Simulation summary

## Mg5Ga4Al4 (I4/m)
SevenNet-l3i5 (machine-learned potential) results
atomic volume: 19.4 Å³ per atom

## Sc$_2$Cu$_4$AlGa$_5$ (Cmmm, orthorhombic)
PET-OMat-S (machine-learned potential) results
θ$_D$ from elastic constants: 382.3 K

## In5Al3As8 (P222), neutral Al-on-In antisite (site 3 of 4), 32-atom cell, from the pure elements
PET-MAD-S 1.6 (machine-learned potential) results
E$_{form}$: -0.47 eV

## PtNi$_3$ (I4/mmm, tetragonal), (100)-oriented surface, 5.4 Å film
HSE results
calculated energy band gap: 0.00 eV